Formula; Functional; Remark; Result
silicon(110) covered by Nb₂AlC; r2SCAN; -; interfacial energy 0.30 J/m2
orthorhombic Y₄C₅(010)/orthorhombic strontium yttrium oxide (100) contact; r2SCAN+rVV10 with HSE06 band edges; this method failed a lab check: a barrier's change between two metals on one substrate; "n-type Schottky barrier 1.48 eV; p-type Schottky barrier 3.82 eV"
AlGaN₂(0001) covered by niobium; r2SCAN with HSE06 band edges; this method failed its lab check; "n-type Schottky barrier 1.69 eV; p-type Schottky barrier 2.50 eV"
tetragonal CdZnTe₂(100) [zincblende (110)]/cubic zinc selenide (110) junction; r2SCAN+rVV10 with HSE06 band edges; -; "valence-band edge of CdZnTe₂ above that of ZnSe 0.64 eV; conduction-band edge of CdZnTe₂ above that of ZnSe -0.18 eV"